Simulation summary

Compound; System; Functional; Remark; Result
(101) surface of α-cristobalite SiO2 with 4.9 Q³ silanols/nm²; "band of the O-H stretch of weakly hydrogen-bonded OH bonded to Si (the lower in wavenumber of 2 such; 3 modes per cell) at the reacting site before the step O-SiMe3* + BCl3 → O-BCl2* + SiMe3Cl (earlier: SiMe3(NMe2) binds at O-H and loses NMe2 as HNMe2), lateral cell size 1.6 nm²"; r2SCAN+rVV10; such values missed their lab check in r2SCAN+rVV10; "harmonic vibrational frequency of the band's lowest mode 3689 cm^-1; harmonic frequency ω of the band's highest-frequency mode 3697 cm^-1"
4H-SiC; Be–Ge complex (Be_Si–Ge_Si), 4H polytype, charge -1, spin 1/2, on the hexagonal site of Si and the hexagonal site of Si, about C1 symmetry, nucleus: C with 4 Si at 1.89 to 1.90 Å, 2.96 Å from the atom with the most spin; DD-PBE0 on HSE06 geometries; -; "carbon-13 contact hyperfine coupling 10.4 MHz; ¹³C anisotropic hyperfine parameter b (A∥ = a + 2b) 7.84 MHz; local spin population from Voronoi analysis 0.068 electrons"
Ru(0001)-(2×2) with 0.25 ML of O in hcp sites; I atom (bonded to Si) of intact adsorbed SiI4, at a coverage of 0.99/nm²; PBEsol ΔSCF on r2SCAN+rVV10 geometries; "its lab check passed, but had no case like this; at best metastable, as a reacted form is lower; a charge-transfer final state, so the main line may lie higher"; I 3d5/2 core-level binding energy (CLBE, Fermi-level reference, aligned to one measured peak) 619.27 eV
GaP; missing Ga atom, spin magnetic moments of 1 and 0 μB in charge states -2 and -3, respectively; DFT-r2SCAN; such values missed their lab check; PL FWHM (0 K, electron capture, initial charge -2) 0.17 eV
In substituting for Al near the a-Al2O3/a-InGa3Zn2O8 interface; d = 2.3 Å from interface 2 into a-Al2O3, local coordination 4 × O; TASK; "one site in one model; the glass itself may hold the carrier; involves a charge at which the stack's own anions bond to each other; the same calculation in HSE06 missed its lab check"; +2/0 CTL referenced to the VBM of amorphous InGa3Zn2O8 0.24 eV
As at the Σ17 (530)[001] symmetric tilt grain boundary in bcc Mo; most stable interstitial site, one solute atom per 0.87 nm²; DFT-r2SCAN; this method missed its lab check; segregation energy relative to a substitutional site in bulk Mo (negative = favorable segregation) -0.62 eV
Pd in place of one Al atom 1.1 Å below the Al-terminated Al3Ti(110) surface; -; rev-vdW-DF2; -; "height h of Pd above the top atoms of the bare surface -1.15 angstrom; off-site displacement of Pd 0.04 angstrom; minimum Pd–Al interatomic distance 2.68 angstrom; minimum Pd–Ti interatomic distance 2.81 angstrom; Bader charge on Pd -1.67 e; maximum displacement of the host atoms 0.12 angstrom"
a 5-atom Bi cluster on monolayer 1T-PtSe2; lowest form found, unreacted with the surface; r2SCAN+rVV10; this method missed its lab check; "energy released per atom when isolated adatoms aggregate into the cluster (positive if exothermic) 1.47 eV; detachment energy of one atom to an isolated adatom 1.21 eV; cohesive energy per atom of the adsorbed cluster, including its bonding to the surface, vs. free atoms (positive = bound) 2.09 eV; fragmentation energy, N → 3 + 2 atoms, both fragments adsorbed 2.13 eV"
an O vacancy near the interface of amorphous SiO2 on monolayer MoS2; 4.5 Å into the amorphous SiO2 from interface 1, total charge 0, reaction: Si-Si + H2O → Si-OH + H-Si; RPBE; "one path at one site in one model; may include a change elsewhere in the stack; not checked against measurements"; transition-state energy relative to the isolated neutral site and gas-phase H2O 2.22 eV
a-InGaZnO (In:Ga:Zn = 4:1:1); "In atom (bonded to 4 O; to 5 O without the defect; 2.69 Å from the defect) at an O vacancy (charge +2; the missing O was bonded to 4 In; nearest metals In at 2.2 Å, In at 2.4 Å, In at 2.5 Å, In at 2.7 Å and In at 3.6 Å)"; HSE06 on r2SCAN geometries; "such values missed their lab check, which had only other elements; a learned potential made the glass"; ¹¹⁵In quadrupole coupling C_Q (eQV_zz/h) 347 MHz
cubic BN; C–vacancy complex (C_B–v_B), charge +1, spin 3/2, about Cs symmetry, nucleus: B with 4 N at 1.52 to 1.59 Å, 4.08 Å from the atom with the most spin, mean of 2 alike; PBEsol on HSE06 geometries; the sign means little, as η is near 1; ¹¹B quadrupolar coupling constant C_Q -0.58 MHz
an O vacancy in amorphous In-Ge oxide (In:Ge = 5:1); -; DFT-r2SCAN; "a learned potential made the glass; probably too shallow; leaves out levels buried in the valence band; some of its traps are shallow in r2SCAN, and may ionise in a larger cell"; inter-site standard deviation of the occupied defect-state Kohn-Sham eigenvalue, charge 0 0.35 eV
pristine GaN (10-10) facet; "surface Ga atom (bonded to 3 N, and to O of the adsorbate; level with the adsorbate-free surface's top heavy atom; one of 2 alike) beside reacted RuO4 (split into O3Ru (on Ga and N) and O (on Ga)), at a coverage of 1.01/nm²"; r2SCAN on r2SCAN+rVV10 geometries; other products may be lower; "atoms-in-molecules (AIM) charge on Ga in the ground state 1.66 e; atoms-in-molecules (AIM) charge on Ga with the core vacancy present and its charge counted 1.98 e; range of initial-state Ga 2p3/2 core-level shifts among like atoms (max − min) 0.19 eV"
amorphous In-Zn oxide (In:Zn = 5:1); O atom (bonded to 3 In and 1 Zn at 1.98 to 2.28 Å), defect-free, quenched sample 5; HSE06 on r2SCAN geometries; "such values missed their lab check; a learned potential made the glass"; C_Q (e²qQ/h) of ¹⁷O 1.67 MHz
monoclinic HfO2; hafnium–oxygen divacancy (v_Hf–v_O), O site surrounded by 3 Hf atoms averaging 2.08 Å away, m_tot(q = -2) = 0 μB, m_tot(q = -3) = 1 μB, q = -3 not in its ground-state configuration; DFT-r2SCAN; such energies were too low in their lab check; E_opt (vertical), electron photoionization to the conduction band from charge -3 1.57 eV
EtOH adsorbed on bare tetragonal SrTiO3(001), SrO-ended; coverage 0.83 per nm², reacted: split into C2H5O (on Sr) and H (on O), 1 O-H bond opened; r2SCAN+rVV10; the real surface's reconstruction is left out; "net Bader charge on the adsorbate's original atoms -0.22 e; adsorption-induced change in vacuum level, ΔE_vac 0.50 eV"